First-principles data

* Sc2MgO4 in R3m, at 10 GPa: GGA-PBEsol cell volume per atom 11.4 Å^3/atom
* CsTlCl3 in No. 225, biaxially strained by -3% in the (001) plane, cell otherwise fixed: r²SCAN average nearest-neighbour interatomic distance 2.858 angstrom, shortest Cs–X distance (X in the first shell) 3.831 angstrom, largest Cs–ligand distance in the first coordination shell 3.890 angstrom
* Sn2GeCdO4, sheet: GGA-PBEsol calculated lowest direct bandgap 1.446 eV
* CuW2O6 in No. 225: GGA-PBE (remark: doubtful: it includes the strain energy of another functional's geometry) formation energy -1.76 eV atom⁻¹
* β-NaS in P63/mmc: PBE+D3 CBM effective mass 0.49 m0
* GaAl3AsSb3 in No. 8: PET-MAD-S 1.6 (machine-learned potential) arithmetic mean of the Voigt and Reuss shear moduli 30.06 GPa, Hill-averaged Young's modulus 76.03 GPa, ν_VRH 0.265, estimated Vickers hardness (empirical correlation) 4.539 GPa, polycrystalline P-wave velocity 4.604 km s⁻¹, polycrystalline transverse sound velocity 2.604 km s⁻¹
* ordered GaTe0.5Se0.5, freestanding sheet, +2% in-plane uniaxial strain perpendicular to the shortest lattice vector: HSE06@PBE calculated electronic band gap 1.83 eV
* CoPtSi2 in No. 123: PET-OMat-S (machine-learned potential) (remark: doubtful: it relaxed to a cell whose proportions differ from the given one's by over 8%) minimum optical phonon frequency ω_min at the Γ point (imaginary modes negative) 45.47 1/cm